r²SCAN gives the (10-12) surface of BBeTa (space group P63/mmc, No. 194) a WF of 4.70 eV.

r²SCAN gives the (010) surface of Sc5SiTe5 (space group C2/m, No. 12) a WF of 4.05 eV.